Boltzmann equation in r2SCAN gives BeSeO4 (I-4) (temperature: 300) a r²SCAN-calculated mean κph at 300 K of 17.5 W/(m·K), a lattice thermal conductivity along the least conductive direction at 300 K (BTE, r2SCAN) of 14.41 W/(m·K), a ratio of κL in the most conductive direction to that in the least conductive at 300 K (Boltzmann transport, r²SCAN) of 1.33, a mean ratio of phonon line width to phonon frequency at 300 K (DFT-BTE, r2SCAN) of 1.10 % and a fraction of the phonon thermal conductivity carried by interband tunneling at 300 K (r2SCAN BTE) of 0.69 %.
Boltzmann equation in r2SCAN predicts that ordered Na1.5Li1.5As (Cmce) (temperature: 300) has a r²SCAN-calculated mean κph at 300 K of 0.86 W/(m·K), a lattice thermal conductivity along the least conductive direction at 300 K (BTE, r2SCAN) of 0.84 W/(m·K), a ratio of κL in the most conductive direction to that in the least conductive at 300 K (Boltzmann transport, r²SCAN) of 1.03, a mean ratio of phonon line width to phonon frequency at 300 K (DFT-BTE, r2SCAN) of 5.90 % and a fraction of the phonon thermal conductivity carried by interband tunneling at 300 K (r2SCAN BTE) of 46.00 %.